First-principles data

According to PW91, Ag5NiSn2 in Pmm2, No. 25 (uniaxial [001] strain of +2.4%) has a density of states within about 0.2 eV of the Fermi energy of 0.328 states/eV per atom.
According to PBE+D3, rocksalt lutetium monosulfide has a density of states within about 0.2 eV of the Fermi energy of 0.413 states/eV per atom and a ⟨v_F⟩ of 9.492 10⁵ m/s.
At the r²SCAN level, NbMo in R-3m shows a density of states within about 0.2 eV of the Fermi energy of 0.858 states/eV per atom.
According to GGA-PBE, Fe3Co2Ni in P4/mmm, No. 123 has a density of states within about 0.2 eV of the Fermi energy of 1.079 states/eV per atom, a DOS spin polarization near E_F of -71.46 % and a highest spin magnetic moment among all atomic sites of 2.784 Bohr magnetons.